At the ωB97M-V//r2SCAN+rVV10 level, the reaction Hf(CH3COO)2* + F* + CH3COOH(g) → Hf(CH3COO)3* + HF(g) at a top Hf atom (originally bonded to 6 F; already out on the surface, 6.3 Å from its lattice site) on fluorinated monoclinic HfO2(-111), with 18.3 F per nm² (in a rebuilt form of the surface, 1.31 nm² cell) (remark: not checked against measurements; includes a rearrangement of the surface; the last uptake includes an O atom's return to its site; the surface has many rebuilt forms, and lower ones may exist; the surface is metastable, as it has a lower form) shows a reaction energy of ligand uptake of -0.38 eV. At the rev-vdW-DF2//r2SCAN+rVV10 level, the reaction Ni(PF3)2* + PF3(g) → Ni(PF3)3* at the added Ni atom (originally bonded to 3 Ni) on Ni(111) + adatom (1.30 nm² cell) (remark: not checked against measurements; a state may be metastable) shows a reaction energy of ligand uptake of -1.04 eV. At the rev-vdW-DF2//r2SCAN+rVV10 level, the reaction Ga* + F* + HI(g) → GaI* + HF(g) at a top Ga atom (originally bonded to 3 N and 3 F) on GaN(0001) with 75 % F coverage relative to top-layer Ga (1.40 nm² cell) (remark: not checked against measurements; the polar slab has an unscreened field) shows a reaction energy of ligand uptake of -0.88 eV. At the ωB97M-V//r2SCAN+rVV10 level, the reaction AlCl3(NMe3)* + NMe3(g) → AlCl3(NMe3)2* at a top Al atom (originally bonded to 3 O) on bare α-Al2O3(0001) (1.37 nm² cell) (remark: not checked against measurements; a state may be metastable) shows a reaction energy of ligand uptake of -0.33 eV. According to ωB97M-V//r2SCAN+rVV10, the reaction Mg* + F* + CH3SH(g) → Mg(SCH3)* + HF(g) at a top Mg atom (originally bonded to 5 F) on MgF2(110) facet (1.58 nm² cell) (remark: not checked against measurements) has a reaction energy of ligand uptake of 1.27 eV. At the HSE06-D3(BJ)//r2SCAN+rVV10 level, the reaction AlBr* + F* + SiBr4(g) → AlBr2* + SiFBr3(g) at a top Al atom (originally bonded to 6 F) on six-coordinate site of α-AlF3(01-12) (1.92 nm² cell) (remark: not checked against measurements; a state may be metastable) shows a reaction energy of ligand uptake of 0.36 eV. According to ωB97M-V//r2SCAN+rVV10, the reaction Si(OiPr)2* + iPrOH(g) → Si(OiPr)3* + H* (on O) at a top Si atom (originally bonded to 4 O) on amorphous SiO2 at a free-OH density of 1.4 nm⁻² (1.45 nm² cell) (remark: not checked against measurements; a state may be metastable; another Si also takes a fifth neighbour, which the equation doesn't show; one patch of a glass that a learned potential made; the site is in a strained three-membered ring; the surface is metastable, as it has a lower form) has a reaction energy of ligand uptake of -0.70 eV. According to ωB97M-V//r2SCAN+rVV10, the reaction Pb* + F* + HCOOH(g) → Pb(HCOO)* + HF(g) at a top Pb atom (originally bonded to 7 F) on β-PbF2(111) surface (1.35 nm² cell) (remark: not checked against measurements; may include a rearrangement of the surface) has a reaction energy of ligand uptake of -0.07 eV. At the rev-vdW-DF2//r2SCAN+rVV10 level, the reaction La* + Cl* + Hdmae(g) → La(dmae)* + HCl(g) (dmae = 2-dimethylaminoethoxide) at a top La atom (originally bonded to 8 Cl) on LaCl3(10-10) facet (1.96 nm² cell) (remark: not checked against measurements) shows a reaction energy of ligand uptake of -0.28 eV. At the ωB97M-V//r2SCAN+rVV10 level, the reaction Zr* + F* + H2O(g) → Zr(OH)* + HF(g) at a top Zr atom (originally bonded to 6 F) on β-ZrF4(100) (1.54 nm² cell) (remark: not checked against measurements) shows a reaction energy of ligand uptake of 0.25 eV. According to RPBE//r2SCAN+rVV10, the reaction Co* + F* + Al(CH3)3(g) → Co(CH3)* + AlF(CH3)2(g) at a top Co atom (originally bonded to 5 F) on CoF2(110) facet (1.25 nm² cell) (remark: not checked against measurements; its electronic state is in doubt) has a reaction energy of ligand uptake of 0.03 eV. At the HSE06-D3(BJ)//r2SCAN+rVV10 level, the reaction Ag* + DME(g) → Ag(DME)* (DME = 1,2-dimethoxyethane) at a top Ag atom (originally bonded to 4 Cl) on AgCl(100) facet (1.81 nm² cell) (remark: not checked against measurements; the whole slab distorted, so it may not be the real surface) shows a reaction energy of ligand uptake of -0.75 eV. At the ωB97M-V//r2SCAN+rVV10 level, the reaction Ba* + PMe3(g) → Ba(PMe3)* at a top Ba atom (originally bonded to 7 F) on BaF2(111) facet (1.48 nm² cell) (remark: not checked against measurements) shows a reaction energy of ligand uptake of -0.59 eV. At the HSE06-D3(BJ)//r2SCAN+rVV10 level, the reaction Co(HCOO)* + Cl* + HCOOH(g) → Co(HCOO)2* + HCl(g) at the added Co atom (originally bonded to 4 Cl) on CoCl2(10-14) with one added CoCl2 unit (1.49 nm² cell) (remark: not checked against measurements) shows a reaction energy of ligand uptake of -0.04 eV. According to rev-vdW-DF2//r2SCAN+rVV10, the reaction La* + F* + Htfac(g) → La(tfac)* + HF(g) (tfac = trifluoroacetylacetonate) at a top La atom (originally bonded to 9 F) on LaF3(0001) (1.33 nm² cell) (remark: not checked against measurements) has a reaction energy of ligand uptake of -0.06 eV. At the ωB97M-V//r2SCAN+rVV10 level, the reaction Sc(hfac)2* + Hhfac(g) → Sc(hfac)3* + H* (on O) at a top Sc atom (originally bonded to 5 O) on bare bixbyite Sc2O3(111) (1.67 nm² cell) (remark: not checked against measurements; a state may be metastable; crowded by its periodic images; the last uptake includes an O atom's return to its site) shows a reaction energy of ligand uptake of -2.04 eV. At the r2SCAN+rVV10 level, the reaction HfBr3* + F* + SiBr4(g) → HfBr4* + SiFBr3(g) at the added Hf atom (originally bonded to 6 F) on HfF4(100) carrying one additional HfF4 formula unit (1.52 nm² cell) (remark: not checked against measurements; a state may be metastable) shows a reaction energy of ligand uptake of 0.03 eV. At the ωB97M-V//r2SCAN+rVV10 level, the reaction Zn* + F* + CH3COOH(g) → Zn(CH3COO)* + HF(g) at a top Zn atom (originally bonded to 5 F) on ZnF2(110) facet (1.65 nm² cell) (remark: not checked against measurements) shows a reaction energy of ligand uptake of -0.73 eV. According to RPBE//r2SCAN+rVV10, the reaction Y(HCOO)* + F* + HCOOH(g) → Y(HCOO)2* + HF(g) at a top Y atom (originally bonded to 8 F) on YF3(010) facet (1.66 nm² cell) (remark: not checked against measurements) has a reaction energy of ligand uptake of 0.37 eV. At the ωB97M-V//r2SCAN+rVV10 level, the reaction Mg* + F* + Al(CH3)3(g) → Mg(CH3)* + AlF(CH3)2(g) at a top Mg atom (originally bonded to 3 O and 3 F) on fluorinated MgO(111), with 13.1 F per nm² (1.22 nm² cell) (remark: not checked against measurements) shows a reaction energy of ligand uptake of 0.97 eV. According to rev-vdW-DF2//r2SCAN+rVV10, the reaction In* + F* + CH3COOH(g) → In(CH3COO)* + HF(g) at a top In atom (originally bonded to 3 O and 3 F) on fluorinated bixbyite In2O3(111), with 3.4 F per nm² (1.78 nm² cell) (remark: not checked against measurements; a state may be metastable) has a reaction energy of ligand uptake of -0.07 eV. According to r2SCAN+rVV10, the reaction Ca(NMe2)* + F* + HNMe2(g) → Ca(NMe2)2* + HF(g) at a top Ca atom (originally bonded to 7 F) on CaF2(111) facet (1.52 nm² cell) (remark: not checked against measurements; a state may be metastable) has a reaction energy of ligand uptake of 2.17 eV. According to r2SCAN+rVV10, the reaction Li* + F* + Htfac(g) → Li(tfac)* + HF(g) (tfac = trifluoroacetylacetonate) at a top Li atom (originally bonded to 5 F) on LiF(100) facet (1.18 nm² cell) (remark: not checked against measurements) has a reaction energy of ligand uptake of 0.88 eV. At the r2SCAN+rVV10 level, the reaction In(OiPr)2* + F* + iPrOH(g) → In(OiPr)3* + HF(g) at a top In atom (originally bonded to 6 F) on InF3(01-12) facet (1.17 nm² cell) (remark: not checked against measurements; a state may be metastable) shows a reaction energy of ligand uptake of 0.59 eV.